Simulation summary

Q: What does rev-vdW-DF2 give for the reaction SiClF* → SiF* + Cl* on Co/Si-terminated CoSi2(110)?
A: The d(Si–Cl) at the transition state for the bond being cleaved is 2.63 Å, the imaginary frequency of the transition state (magnitude, rigid slab) is 102 1/cm, the net Bader charge of the adsorbate at the transition state is -0.34 e and the zero-point energy contribution to the forward activation barrier is -0.03 eV.